Computed values

crystal & space group & theory & remark & result \\
\hline
ordered Mg$_{0.2}$Hg$_{0.8}$O & I4/m & DFT (PBEsol) & without LO-TO splitting & top optical phonon 381 cm⁻¹ \\
AgBSe2 & C2/m & rev-vdW-DF2 & - & density of states within about 0.2 eV of the Fermi level 0.303 states/eV per atom \\
Fe2 O6 Sr1 & P$\bar{3}$1m & OFR2 & not the ground state & hole mass (harmonic mean over directions) 3.646 m_e; largest spin moment on one atom 2.228 μB \\
Ag2 Ge1 Se1 Te2 & Cmc2$_1$ & MACE-MPA-0 (machine-learned potential) & - & shear modulus (Hill average) 9.90 GPa; Young's modulus (Hill average) 27.17 GPa; Poisson's ratio (Hill average) 0.372; longitudinal speed of sound in a polycrystal 2.933 km/s; transverse speed of sound in a polycrystal 1.323 km/s; elastic Debye temperature 142.2 K \\